First-principles data

Within DFT-LDA, antifluorite sodium selenide ((110) in-plane biaxial strain of -1%) is found to have an electron effective mass m* of 0.22 mₑ.

Within DFT (PBE), Ba2GaTaO6 (P4/mmm) (remark: doubtful) is found to have an electron effective mass m* of 0.44 mₑ.

Within PBE+D3(BJ), MgZnCl4 (C2/m) (+0.8% biaxial strain in the (100) plane) is found to have an electron effective mass m* of 0.47 mₑ.

Within r2SCAN+D3(BJ), BiVC2 (P63mc) (remark: doubtful: the gap is so narrow that the bands may be inverted) is found to have an electron effective mass m* of 0.75 mₑ.